First-principles data

| Crystal | System | Method | Remark | Result |
|---|---|---|---|---|
| Ga dangling bond backed by two As atoms and one O atom near the Al2O3 interface with the cation-terminated (001) face of In0.5Ga0.5As | 0.5 Å into the In0.5Ga0.5As from interface 2, the lower cation-terminated (001) face of In0.5Ga0.5As against Al2O3, total charge 0, reaction: Ga• + H2S → Ga-SH + H | r²SCAN | one path at one site in one model; the released atom ends up bonded, not free; not checked against measurements | Ea (forward) 0.91 eV |
| amorphous InGaZnO4 with a low mass density of 5.24 g cm⁻³ | O atom (bonded to 3 In and 1 Zn; 3.53 Å from the defect) at an O vacancy holding two H (charge 0; as two H on metals; the missing O was bonded to 1 In, 1 Ga and 1 Zn; nearest metals Ga at 1.7 Å, Zn at 2.0 Å, In at 2.6 Å, Zn at 3.0 Å and In at 3.6 Å) | LAK on r2SCAN geometries | such values missed their lab check; a learned potential made the glass; includes a lasting rearrangement of the glass | nuclear quadrupole coupling constant C_Q of ¹⁷O -2.27 MHz |
| zinc blende GaP | magnesium on the gallium site next to oxygen on the phosphorus site (Mg(Ga)–O(P)), charge -1, spin 1/2, about Cs symmetry, nucleus: Ga with 4 P at 2.36 to 2.37 Å, 3.9 Å from the atom with the most spin | HSE06 | the isotropic part lacks core polarization | ⁶⁹Ga isotropic hyperfine coupling 96.9 MHz; ⁶⁹Ga anisotropic hyperfine parameter b (A∥ = a + 2b) 4.55 MHz |
| substrate-free Hf0.5Zr0.5O2 film with a thickness of 6 cation layers, cut parallel to the (001) plane of the polar Pca21 crystal | polar axis c, Hf and Zr in alternate planes, 1×2 cell, with 2 × (OH⁻ added on the positive face and H⁺ added on the negative face), doped with 1 Ta for Hf and 1 N for O per 53 Å² cell, dopants in the outermost cation layer at the polarization's positive face | r2SCAN+rVV10 | not checked against measurements; includes a lasting rearrangement of the host | smallest Ta-to-N distance r_min 4.61 Å; mean change in the vectors of bonds distant from the dopant sites 0.01 Å |
| near-interface regular La–O bond, a-La2O3 on a-HfO2 | 0.9 Å into the amorphous HfO2 from interface 1, total charge 0, reaction: La-O + H2 → La-H + H-O | r²SCAN | one path at one site in one model; the H2 is bound to the site; not checked against measurements | Ea (forward) 0.45 eV; ETS − EFS 0.29 eV; reaction energy 0.16 eV |
| Sc(MeCp)3 adsorbed on Al/Sc-terminated Al3Sc(111) precovered with 3.4 C2H5 per nm² | 2.03 nm² surface supercell | rev-vdW-DF2 | the surface itself rearranges; the layer rearranges into a higher form than its reference, and a lower one may exist | d(C_ads–Sc_surf), shortest 2.52 Å; r_max(Sc–C), adsorbate-internal bonds 2.55 Å; maximum C–C bond distance in the adsorbate 1.50 Å |
| gaseous Ru(cod)(CO)3 | name: tricarbonyl(1,5-cyclooctadiene)ruthenium | G0W0@ωB97X-D3(BJ)//ωB97X-D3(BJ) | not checked against measurements | EB of occupied level 19 (numbered from the HOMO, degenerate levels grouped) 15.8 eV; EB of occupied level 20 (numbered from the HOMO, degenerate levels grouped) 15.9 eV; EB of occupied level 21 (numbered from the HOMO, degenerate levels grouped) 16.8 eV; EB of occupied level 22 (numbered from the HOMO, degenerate levels grouped) 17.4 eV; EB of occupied level 23 (numbered from the HOMO, degenerate levels grouped) 18.2 eV; EB of occupied level 24 (numbered from the HOMO, degenerate levels grouped) 18.5 eV |
| the reaction TiCl4(g) + 3 SiH3CH3(g) → TiSi(s) + 2 SiCl2(g) + 3 H2(g) + 3 CH4(g) | - | RPBE//rev-vdW-DF2 | this method missed its lab check, putting depositions too far uphill | reaction energy (electronic) 2.04 eV; reaction Gibbs energy at 200 °C with all gaseous species at partial pressures of 1 bar -0.21 eV; reaction Gibbs energy at 300 °C with all gaseous species at partial pressures of 1 bar -0.67 eV; reaction Gibbs energy at 400 °C with all gaseous species at partial pressures of 1 bar -1.12 eV |